DFT results

r2SCAN+rVV10 run on BaBi₂ (C2/m) finished: nearest-neighbour spacing d(Bi–Bi) = 3.10 angstrom, nearest-neighbour Ba–Bi distance = 3.55 angstrom
r2SCAN+rVV10 run on Sr₂HgI₄ (R3̄m) finished: nearest-neighbour Sr–I distance = 3.28 angstrom, nearest-neighbour Hg–I distance = 3.94 angstrom